* Ga2O3 in the amorphous phase, Ga atom (bonded to 5 O at 1.86 to 2.05 Å), pristine, quenched model 8: r2SCAN meta-GGA (remark: such values missed their lab check; a learned potential made the glass; the sign means little, as η is near 1) quadrupole coupling C_Q of ⁷¹Ga 9.4 MHz, field-gradient asymmetry η 1
* amorphous indium gallium oxide with an atomic In:Ga ratio of 1:5, Ga atom (neighbours O at 1.81, 1.83, 1.84 and 1.86 Å; nearest metal Ga at 3.01 Å; 2.16 Å from the defect) at interstitial H (charge +1; as a hydroxyl; nearest metals Ga at 2.2 Å, Ga at 2.5 Å, In at 2.6 Å, Ga at 2.8 Å and Ga at 3.0 Å): LAK on r2SCAN geometries (remark: such values missed their lab check; a learned potential made the glass) quadrupole coupling C_Q of ⁷¹Ga -13.1 MHz, field-gradient asymmetry η 0.74
* amorphous gallium zinc oxide with an atomic Ga:Zn ratio of 2:1, Ga atom (bonded to 5 O; 3.50 Å from the defect) at an O vacancy holding one H (charge -1; as H on metal; the missing O was bonded to 2 Ga and 2 Zn; nearest metals Ga at 1.6 Å, Ga at 2.1 Å, Zn at 2.4 Å, Zn at 3.3 Å and Zn at 3.4 Å): LAK on r2SCAN geometries (remark: such values missed their lab check; a learned potential made the glass; metals trap two of the electrons; includes a lasting rearrangement of the glass; the sign means little, as η is near 1) quadrupole coupling C_Q of ⁷¹Ga -11.5 MHz
* amorphous multicomponent oxide with In, Ga and Zn cations in a mole ratio of 2:3:1, Ga atom (bonded to 5 O; 3.81 Å from the defect) at an O vacancy holding one H (charge +1; as H on metal; the missing O was bonded to 1 In and 2 Ga; nearest metals Ga at 1.8 Å, In at 2.2 Å, Ga at 2.5 Å, Ga at 3.4 Å and Ga at 3.8 Å): HSE06 on r2SCAN geometries (remark: such values missed their lab check; a learned potential made the glass) quadrupole coupling C_Q of ⁷¹Ga 23.4 MHz
* a-InGaZnO4 (cooling rate 3 K/ps), Ga atom (bonded to 4 O; 2.27 Å from the defect) at interstitial H (charge -1; as a hydroxyl; nearest metals Ga at 2.3 Å, Zn at 2.4 Å, Zn at 2.5 Å, Zn at 2.6 Å and In at 2.6 Å): LAK on r2SCAN geometries (remark: such values missed their lab check; a learned potential made the glass; it may ionize in a larger cell; metals trap two of the electrons, and in HSE06 such forms are almost never as stable as charge +1) quadrupole coupling C_Q of ⁷¹Ga 15.3 MHz
* amorphous Ga-Zn oxide (Ga:Zn = 5:1), Ga atom (bonded to 4 O; 3.83 Å from the defect) at interstitial H (charge -1; as a hydroxyl; nearest metals Ga at 2.5 Å, Zn at 2.5 Å, Ga at 2.6 Å, Ga at 2.7 Å and Ga at 2.9 Å): HSE06 on r2SCAN geometries (remark: such values missed their lab check; a learned potential made the glass; metals trap two of the electrons) quadrupole coupling C_Q of ⁷¹Ga 16.6 MHz
* amorphous gallium zinc oxide with an atomic Ga:Zn ratio of 1:2, Ga atom (bonded to 5 O; 3.69 Å from the defect) at interstitial H (charge -1; as H on metal; nearest metals Zn at 1.7 Å, Zn at 1.7 Å, Zn at 2.6 Å, Ga at 2.7 Å and Zn at 2.7 Å): HSE06 on r2SCAN geometries (remark: such values missed their lab check; a learned potential made the glass; usually not the lowest form at this charge) quadrupole coupling C_Q of ⁷¹Ga -24.3 MHz
* amorphous multicomponent oxide with In, Ga and Zn cations in a mole ratio of 3:2:1, Ga atom (with a share of the trapped electrons; neighbours O at 1.88, 1.89 and 1.98 Å; nearest metal Ga at 2.54 Å; 4.27 Å from the defect) at an O vacancy holding one H (charge -1; as H on metal; the missing O was bonded to 2 In and 2 Ga; nearest metals Ga at 1.7 Å, Ga at 1.9 Å, In at 2.9 Å, In at 3.4 Å and In at 3.4 Å): r2SCAN meta-GGA (remark: such values missed their lab check; a learned potential made the glass; it may ionize in a larger cell; metals trap two of the electrons, and in HSE06 such forms are almost never as stable as charge +1; includes a lasting rearrangement of the glass; the sign means little, as η is near 1) quadrupole coupling C_Q of ⁷¹Ga 23.0 MHz, field-gradient asymmetry η 0.98
* amorphous In-Ga oxide (In:Ga = 1:1), Ga atom (bonded to 4 O; 3.99 Å from the defect) at an O vacancy holding one H (charge +1; as H on metal; the missing O was bonded to 3 In and 1 Ga; nearest metals Ga at 1.9 Å, In at 2.3 Å, In at 2.6 Å, In at 2.7 Å and Ga at 3.6 Å): LAK on r2SCAN geometries (remark: such values missed their lab check; a learned potential made the glass; the sign means little, as η is near 1) quadrupole coupling C_Q of ⁷¹Ga 15.0 MHz
* amorphous multicomponent oxide with In, Ga and Zn cations in a mole ratio of 1:4:1, Ga atom (neighbours O at 1.82, 1.87 and 1.94 Å; H at 1.57 Å; nearest metal Ga at 3.14 Å; 1.57 Å from the defect) at an O vacancy holding two H (charge +2; as one H on metal and a hydroxyl; the missing O was bonded to 2 Ga and 1 Zn; nearest metals Ga at 1.9 Å, Ga at 2.2 Å, Zn at 2.6 Å, Ga at 3.0 Å and Ga at 3.6 Å): LAK on r2SCAN geometries (remark: such values missed their lab check; a learned potential made the glass; the sign means little, as η is near 1) quadrupole coupling C_Q of ⁷¹Ga -23.1 MHz, field-gradient asymmetry η 0.91
* amorphous In-Ga-Zn oxide (In:Ga:Zn = 1:2:1), Ga atom (bonded to 4 O; 3.49 Å from the defect) at an O vacancy with two H 2.2 and 4.7 Å away (charge +2; as one H on metal and a hydroxyl; the missing O was bonded to 2 In, 1 Ga and 1 Zn; the metals nearest to the vacant site are Zn at 2.0 Å, Ga at 2.1 Å, In at 2.5 Å, In at 2.9 Å and Ga at 3.2 Å): LAK on r2SCAN geometries (remark: such values missed their lab check; a learned potential made the glass) quadrupole coupling C_Q of ⁷¹Ga 12.9 MHz
* amorphous In-Ga-Zn oxide (In:Ga:Zn = 1:3:2), Ga atom (bonded to 4 O at 1.79 to 1.86 Å), defect-free, quenched sample 8: r2SCAN meta-GGA (remark: such values missed their lab check; a learned potential made the glass) quadrupole coupling C_Q of ⁷¹Ga -14.5 MHz, field-gradient asymmetry η 0.35
* amorphous multicomponent oxide with In, Ga and Zn cations in a mole ratio of 1:3:6, Ga atom (with a share of the trapped electrons; neighbours O at 1.86, 1.91 and 1.93 Å; nearest metal Ga at 2.43 Å; 2.82 Å from the defect) at an O vacancy holding one H (charge -1; as H on metal; the missing O was bonded to 1 Ga and 3 Zn; nearest metals Zn at 1.9 Å, Zn at 2.0 Å, Ga at 2.1 Å, Zn at 2.7 Å and Ga at 2.8 Å): HSE06 on r2SCAN geometries (remark: such values missed their lab check; a learned potential made the glass; metals trap two of the electrons, and in HSE06 such forms are almost never as stable as charge +1) quadrupole coupling C_Q of ⁷¹Ga 23.2 MHz, field-gradient asymmetry η 0.16
* amorphous indium gallium oxide with an atomic In:Ga ratio of 1:2, Ga atom (bonded to 5 O at 1.85 to 2.10 Å), pristine, quenched model 7: HSE06 on r2SCAN geometries (remark: such values missed their lab check; a learned potential made the glass) quadrupole coupling C_Q of ⁷¹Ga -29.5 MHz
* amorphous Ga-Zn oxide (Ga:Zn = 1:5), Ga atom (bonded to 4 O; 3.95 Å from the defect) at interstitial H (charge +1; as a hydroxyl; nearest metals Zn at 2.6 Å, Zn at 2.6 Å, Zn at 2.7 Å, Zn at 3.1 Å and Ga at 3.4 Å): HSE06 on r2SCAN geometries (remark: such values missed their lab check; a learned potential made the glass; includes a lasting rearrangement of the glass; the sign means little, as η is near 1) quadrupole coupling C_Q of ⁷¹Ga -15.5 MHz
* amorphous indium gallium oxide with an atomic In:Ga ratio of 2:1, Ga atom (bonded to 4 O; to 5 O without the defect; 2.59 Å from the defect) at an O vacancy (charge +2; the missing O was bonded to 1 In and 2 Ga; nearest metals Ga at 2.6 Å, In at 2.7 Å, In at 2.9 Å, Ga at 2.9 Å and Ga at 3.5 Å): HSE06 on r2SCAN geometries (remark: such values missed their lab check; a learned potential made the glass; includes a lasting rearrangement of the glass) quadrupole coupling C_Q of ⁷¹Ga 15.4 MHz